Calculated properties

We ran transition-state theory on rev-vdW-DF2//r²SCAN+rVV10 (no better than guessing on published processes) on the initial uptake of tetraisopropoxohafnium after the inhibitor bis(dimethylamino)dimethylsilane (100 Pa; a full layer wherever it stays) on bare Cu(111) versus amorphous SiO2 with 4.1 OH per nm² (precursor at 10 Pa) (remark: this method missed its lab check on sticking probabilities; first steps on ideal surfaces, not a film's selectivity; one patch of a glass that a learned potential made; the limits are for a further step that takes 1 s or no time; the slab has a lower form; this approach missed its lab check on selectivity; uptake on Cu(111) may be too high; uptake on SiO2 may be too high) and found that its log10 uptake-rate ratio, Cu(111) over SiO2, at 150 °C (lower bound) is 7.6, its log10 uptake-rate ratio, Cu(111) over SiO2, at 250 °C (lower bound) is 6.3, its upper end of the range of log10(rate on Cu(111) / rate on SiO2) for uptake at 150 °C is 10.4 and its upper end of the range of log10(rate on Cu(111) / rate on SiO2) for uptake at 250 °C is 9.4.